Calculated properties

DFT-HSE06 gives the (100) face of monoclinic BaCuCoF6 in C2 (film 5.6 angstroms in thickness) an electron affinity (EA) of 4.22 eV.

r2SCAN+D3(BJ) predicts that the N_O defect (4-fold site) in triclinic BaCaRu2O8 in P-1 (1-in-24 replacement) (remark: doubtful: it includes the strain energy of another functional's geometry) has a substitution energy E_sub of 2.90 eV.

DFT-PBEsol predicts that a neutral H interstitial in CaB2H8 in P42/m (44-atom cell, from the pure elements) has a formation energy of 2.48 eV.

DFT (LDA) gives orthorhombic Pb3SeTe2 in Pmmn a computed min. direct gap of 0.554 eV.

optPBE-vdW gives Zn substituting for Al in MnFe2Al in I4/mmm (1 in 8) (remark: doubtful: it includes the strain energy of another functional's geometry) a substitution energy E_sub of 1.61 eV.

DFT-PBEsol gives the (10-11) face of rhombohedral Ce3Rh2 in R-3 (film 13.4 angstroms in thickness) a specific surface energy of 1.12 J/m².

SevenNet-0 (machine-learned potential) gives orthorhombic Ga2AlAs2P in F222 (remark: doubtful: the cell and its end members may not have kept one structure) a mixing energy relative to Ga2AlAs3 and Ga2AlP3 in the F222 structure of 30.04 meV/atom.

r2SCAN+SOC predicts that the (010) surface of UReB4 in Cmmm (4.6 Å film) has a D(E) averaged from about 0.2 eV below to about 0.2 eV above E_F of 0.886 states/eV per atom.

DFT-HSE06 gives the Pt_Cr defect (6-fold site) in C14 TiCr2 (1-in-24 replacement) a D(E) averaged from about 0.4 eV below to about 0.4 eV above E_F of 0.452 states/eV per atom.

DFT-r2SCAN gives a neutral vanadium-on-iridium antisite in cubic V6IrAl in Pm-3 (calculated in a cell of 32 atoms) a D(E) averaged from about 0.4 eV below to about 0.4 eV above E_F of 0.884 states/eV per atom.

r2SCAN+SOC gives the Cu_Zn defect in trigonal Ca3Ni2Zn2Sb4 in P-3m1 (1-in-6 replacement) (remark: doubtful: it includes the strain energy of another functional's geometry) a substitution energy E_sub of 0.53 eV.

DFT-r2SCAN predicts that the (10-11) face of rhombohedral Ni2AuIn4 in R-3m (film 10.7 angstroms in thickness) has a D(E) averaged from about 0.2 eV below to about 0.2 eV above E_F of 0.433 states/eV per atom.